Computed values

compound, system, functional, remark, energy required to fully detach neutral O without re-optimisation of any atomic positions [eV]
fluorinated (-111) facet of m-HfO2 carrying 18.3 F per nm², "recoil ejection of O from the surface, kick 50° from the outward normal at a random open azimuth to the O atom, which has 3 O-Hf bonds to the surface and lies 1.84 Å below the highest atom, 1.31 nm² cell at 0 K", RPBE on r²SCAN geometries, not checked against measurements, 9.03